| crystal | symmetry | theory | result |
|---|---|---|---|
| Ag₂AlF₅ | P4/mmm | DFT-PBEsol | max. Γ phonon freq. (computed cell) 699.8 cm-1 |
| ScTi₃N₄ | Pm3̄m | PET-OMat-S (machine-learned potential) | max. Γ phonon freq. (computed cell) 612.8 cm-1; mixing energy relative to ScN and TiN in the Fm3̄m structure 24.56 meV atom⁻¹ |
| SnGeSi₂O₈ | Pm | rigid-ion Morse (force field) | max. Γ phonon freq. (computed cell) 968.6 cm-1; mixing energy relative to GeSiO₄ and SnSiO₄ in the Pmn21 structure 14.86 meV atom⁻¹ |
| CsRbPb2Sn2O7 | P3 | MACE-MPA-0 (machine-learned potential) | max. Γ phonon freq. (computed cell) 723.1 cm-1; mixing energy relative to Cs₂Pb₂Sn₂O₇ and Rb₂Pb₂Sn₂O₇ in the P3̄ structure 2.160 meV atom⁻¹ |
| KAlTe₂ | I4/mcm | DFT-PBEsol | max. Γ phonon freq. (computed cell) 335.8 cm-1 |
| SrPbHfTiO₆ | I4̄ | SevenNet-0 (machine-learned potential) | max. Γ phonon freq. (computed cell) 784.6 cm-1 |
| AlGa3N4 | P-43m | DFT-r2SCAN | max. Γ phonon freq. (computed cell) 711.7 cm-1; mixing energy relative to AlN and GaN in the F4̄3m structure 0.743 meV atom⁻¹ |
| Al₄B₄N₄SbAs₃ | P6̄m2 | PET-MAD-S 1.6+D3(BJ) (machine-learned potential) | max. Γ phonon freq. (computed cell) 1025 cm-1 |
| CuNiSeS | P3m1 | SevenNet-l3i5 (machine-learned potential) | max. Γ phonon freq. (computed cell) 333.2 cm-1 |
| ordered PtAl₁.₅Ga₀.₅ | Pn3̄m | DFT-PBEsol | max. Γ phonon freq. (computed cell) 313.6 cm-1; mixing energy relative to PtGa₂ and PtAl₂ in the Fm3̄m structure -3.172 meV atom⁻¹ |
| diamond cubic silicon | - | DFT-r2SCAN | max. Γ phonon freq. (computed cell) 518.5 cm-1 |
| BaSr₃Al₂Nb₂O₁₂ | I4mm | SevenNet-l3i5 (machine-learned potential) | max. Γ phonon freq. (computed cell) 880.3 cm-1 |
| reidite (zirconium silicate) | I4₁/a | rigid-ion Morse (force field) | max. Γ phonon freq. (computed cell) 919.5 cm-1 |
| ZnTe | F-43m | DFT-r2SCAN | max. Γ phonon freq. (computed cell) 180.7 cm-1 |
| Mg₂TiSiO₆ | Cm | DFT-PBE | max. Γ phonon freq. (computed cell) 877.8 cm-1; mixing energy relative to MgSiO₃ and MgTiO₃ in the C2/m structure 27.81 meV atom⁻¹; directionally averaged hole effective mass (harmonic mean) 3.705 m_0 |
| Y₄P₂SeS₂ | P4̄2m | DFT-PBE | max. Γ phonon freq. (computed cell) 350.2 cm-1; mixing energy relative to Y₄P₂Se₃ and Y₄P₂S₃ in the P4̄3m structure -2.580 meV atom⁻¹ |